Calculated properties

compound, symmetry, system, theory, remark, result
CrNb, Pm-3m, -, r²SCAN+SOC, -, density of states within about 0.2 eV of the Fermi energy 0.860 states/eV per atom
Ti5Pd, Cmmm, +3% uniaxial strain along [100], GGA-PBEsol, -, density of states within about 0.2 eV of the Fermi energy 1.425 states/eV per atom; E(ε) − E(0) 1.837 meV atom⁻¹; uniaxial tensile stress (negative in compression) 1.585 GPa
IrSnSe4, C2/m, -1.6% biaxial strain in the (100) plane, vdW-DF3-opt2, -, density of states within about 0.2 eV of the Fermi energy 0.676 states/eV per atom
Ba2P, Fm-3m, -, HSE, -, density of states within about 0.2 eV of the Fermi energy 0.445 states/eV per atom; mean Fermi speed 5.264 10⁵ m/s
PtTe5, P2/m, -, rMS-RPBEl, -, density of states within about 0.2 eV of the Fermi energy 0.273 states/eV per atom
LiAuTe2, P3m1, -, GGA-PBEsol, -, density of states within about 0.2 eV of the Fermi energy 0.513 states/eV per atom; mean Fermi speed 5.904 10⁵ m/s; c11 18.69 GPa; c12 24.84 GPa; c13 29.75 GPa; c33 77.04 GPa
NaMgAgF6, P312, on the lattice of NaMgCuF6, LDA, "doubtful: a missing or small moment may come from starting with too little spin, or none", density of states within about 0.2 eV of the Fermi energy 1.066 states/eV per atom
ZnSc3Ru2, P4/mmm, -, vdW-DF2, -, density of states within about 0.2 eV of the Fermi energy 0.689 states/eV per atom
CaMgPt2Al, I-4m2, -, LDA, -, density of states within about 0.2 eV of the Fermi energy 0.396 states/eV per atom
Zr3W2, I4/mmm, -, GGA-PBEsol, -, density of states within about 0.2 eV of the Fermi energy 1.517 states/eV per atom; shear modulus (VRH average) 36.83 GPa; polycrystalline Young's modulus (Hill) 101.3 GPa; c11 197.0 GPa; c12 120.8 GPa; c13 102.4 GPa
Ge5SiC2, R3m, -, GGA-PBEsol, -, density of states within about 0.2 eV of the Fermi energy 0.118 states/eV per atom
ScZrPSe, R3m, -, GGA-PBEsol, -, density of states within about 0.2 eV of the Fermi energy 0.291 states/eV per atom; mean Fermi speed 3.301 10⁵ m/s; shear modulus (VRH average) 60.74 GPa; polycrystalline Young's modulus (Hill) 153.7 GPa; c11 173.3 GPa; c12 62.72 GPa